compound, symmetry, case, theory, result
FeTiO3F, Cc, -, r²SCAN+U, K_0 177 GPa
triclinic MnNbP2O6, "P-1, #2", -, r²SCAN+U+rVV10, volume 12.3 Å³ per atom
hexagonal Sr2HfS3, "P6_3/mmc, #194", -, r²SCAN+rVV10, shear modulus 49 GPa; Young's modulus E 123 GPa
hexagonal BaCoPd4, "P-6m2, #187", "double counting: fixed, bands: r2scan, kelvin: 600", "r²SCAN+DMFT at 600 K with a fixed double counting, paramagnetic", "DMFT bandgap E_g in the PM phase 0.0 eV; maximum persistent local moment μ_loc (one Cartesian component, paramagnetic DMFT) 1.79 Bohr magnetons; highest DMFT-calculated instantaneous local moment along the quantization axis 1.92 Bohr magnetons"